ScPd2Sn2 (Pmmn) / RPBE (remark: −0.72 eV and −1.15 eV on other faces) / DFT-RPBE adsorption energy E_ads of O -1.58 eV
tetragonal La3N6V2 (I4/mmm), (001)-oriented surface, slab: large / RPBE / DFT-RPBE adsorption energy E_ads of O 1.125 eV
tetragonal PtSe (P4_2/mmc) / RPBE / DFT-RPBE adsorption energy E_ads of O 2.09 eV
hexagonal GeMn3, (10-10)-oriented surface / RPBE / DFT-RPBE adsorption energy E_ads of O -0.83 eV / DFT-RPBE adsorption energy E_ads of N -1.01 eV / RPBE adsorption energy of N relative to that of O -0.176 eV
post-perovskite calcium iridate, (130)-oriented surface / RPBE / DFT-RPBE adsorption energy E_ads of O 1.01 eV / DFT-RPBE adsorption energy E_ads of Cl -0.84 eV / RPBE adsorption energy of O relative to that of Cl 1.85 eV
ThCu2 (P6/mmm), (10-11) surface / RPBE / DFT-RPBE adsorption energy E_ads of O -2.375 eV / OOH adsorption energy using the revised PBE functional of Hammer, Hansen and Nørskov 1.82 eV / energy of adsorption of O minus that of OOH using the Hammer–Hansen–Nørskov revised PBE (RPBE) functional -4.19 eV
tetragonal Co5Fe4 (I4/mmm), (110)-oriented surface / RPBE / DFT-RPBE adsorption energy E_ads of O -0.357 eV
hexagonal MnNb4S8 (P6_3/mmc), (0001)-oriented surface / RPBE / DFT-RPBE adsorption energy E_ads of O 1.10 eV / CO adsorption energy using the revised PBE functional of Hammer, Hansen and Nørskov -0.87 eV / energy of adsorption of O minus that of CO using the Hammer–Hansen–Nørskov revised PBE (RPBE) functional 1.97 eV